DFT results

At the Meep, on r2SCAN level, CrB-type YSi shows a wire-grid polarisation extinction ratio for 193 nm light of 19.7 dB and a pass-axis transmittance of the wire grid at 193 nm of 32 %.

According to r2SCAN+rVV10, Mg$_{2}$CdTeSe$_{2}$ (Cmc2$_{1}$) has a ρ of 4.28 g/cm³, a signed distance to the hull of all other phases (positive above) of 57 meV/atom and a cohesive energy of 3.24 eV per atom.

At the r2SCAN+rVV10 level, the (001) surface of AgIn$_{2}$AsTe$_{2}$ (I$\bar{4}$m2) shows an E$_{surf}$ of 0.32 J m-2.

At the r2SCAN+rVV10 level, the (0001) surface of HgPt2Te3 (P-3m1) shows an ionisation energy of 4.94 eV.

At the r2SCAN level, Sb$_{2}$AsS$_{2}$ (C2/m) shows a calculated Kane energy at the minimum direct band gap of 0.32 eV.

According to Boltzmann equation in the hybrid HSE06, with Hf's mass set to 91.2, m-HfO$_{2}$ (temperature: 300, grain: 20, mass of: Hf, mass: 91.2) has a κ$_{C}$/(κ$_{P}$ + κ$_{C}$) at room temperature (phonon BTE, HSE06, mass substitution on one element) of 3.59 %, a proportion of heat-carrying phonon scattering due to 4-phonon interactions at room temperature (Peierls-Boltzmann equation, HSE06 hybrid functional, one element assigned a different mass) of 3.4 %, a phonon mean free path at 50% cumulative lattice thermal conductivity at room temperature (BTE, HSE06, one element's mass changed) of 30.6 nm, a lattice thermal conductivity along the a axis at room temperature from the Boltzmann transport equation using HSE06, with the mass of one element altered of 12.47 W/m·K, a lattice thermal conductivity along the b axis at room temperature from the Boltzmann transport equation in HSE06 with the atomic mass of one element changed of 13.07 W/m·K and a κ$_{ph}$ parallel to c at room temperature from the Peierls–Boltzmann equation at the HSE06 level, with one element assigned a different mass of 10.92 W/m·K.

According to r2SCAN, NaSrLaF$_{6}$ (P3) has a ΔE$_{f}$ of -4.09 eV per atom.

At the AMSET without the carriers' screening of phonons (r2SCAN's bands fitted to HSE06's, without spin-orbit coupling) level, CdI2-type SiS$_{2}$ (temperature: 300, bands: hse06, carriers: holes, doping: 19) shows an AMSET hole drift mobility at room temperature of 80 cm²/(V s), a μ$_{h}$ (AMSET, 300 K, second-best axis) of 100 cm²/(V s), a polar optical phonon (POP) fraction of intrinsic hole scattering at room temperature of 67 %, a hole POP scattering rate at room temperature (undoped crystal) of 24.4 per ps, a μ$_{h}$ (p = 10¹⁹ cm⁻³, 300 K, AMSET) of 30 cm²/(V s) and a σ (p = 10¹⁹ cm⁻³, 300 K, AMSET) of 48 S/cm.